Computed values

rev-vdW-DF2 gives N(CH$_{3}$)$_{2}$-precovered Mo(321) (3.6 N(CH$_{3}$)$_{2}$ per nm²) with adsorbed CH$_{3}$ (cell cross-section 1.11 nm^2) a shortest bond from adsorbate C to surface Mo of 2.26 Å, a shortest bond from adsorbate H to surface Mo of 2.17 Å and a longest C-H bond length within the adsorbate of 1.13 Å.